formula & space group & functional & remark & energy of mixing from LiCl and NaCl in the P63/mmc structure [meV/atom] \\
\hline
ordered Na0.5Li0.5Cl & Amm2, No. 38 & RPA@r²SCAN & doubtful: the cell and its end members may not have kept one structure & 49.88 \\